Simulation summary

Task: estimate the r2SCAN+rVV10 result for the band of the bend of CH bonded to two C and Ru (mixed with the antisymmetric deformation of CH3 bonded to C; C-C stretch of C bonded to two C and O; the highest in wavenumber of 4 such; one mode per cell) at the reacting site after the step Cu(acac)2 → Cu(acac)* + acac* on bare Ru(0001) surface (1.0 nm² cell) (remark: not checked against measurements; the product may have lower forms).
Answer: IR intensity per cell from the dynamic dipole normal to the surface 10 km/mol

Q: What does rev-vdW-DF2 give for the band of the Si-O stretch of OH bonded to Si (mixed with the motion of the slab's own bonds; bend of OH bonded to Si; the higher in wavenumber of 2 such; 2 modes per cell) at the reacting site after the step O-H* + SiMe3(OEt) → O-SiMe2(OEt)* + CH4 on low-cristobalite SiO$_{2}$(101) (single-silanol coverage: 4.9 nm⁻²) (1.6 nm² cell) (remark: not checked against measurements; the product may have lower forms)?
A: The IR intensity per cell from the dynamic dipole normal to the surface is 6.0 km/mol.

Task: estimate the PBEsol result for the band of the rock of CH3 bonded to N (mixed with the antisymmetric N-C stretch of CH3 bonded to N; the 2nd highest in wavenumber of 3 such; 6 modes per cell) at the reacting site after the step Ti(NMe2)4 → Ti(NMe2)3* + NMe2* on bare Ir(111) surface (1.0 nm² cell) (remark: not checked against measurements; the product may have lower forms).
Answer: IR intensity per cell from the dynamic dipole normal to the surface 1.0 km/mol

Q: What does rev-vdW-DF2 give for the band of the torsion of CH3 bonded to C (mixed with the motion of the slab's own bonds; one mode per cell) at the reacting site after the step N-H* + Hf(NEtMe)4 → N-Hf(NEtMe)3* + HNEtMe on Si(100)-(2×1), with one NH2 and one H on each dimer, and every NH2 on the same side of the row (1.2 nm² cell) (remark: not checked against measurements; the product may have lower forms; less sure, as it couples to atoms that were held)?
A: The IR intensity per cell from the dynamic dipole normal to the surface is 0.3 km/mol.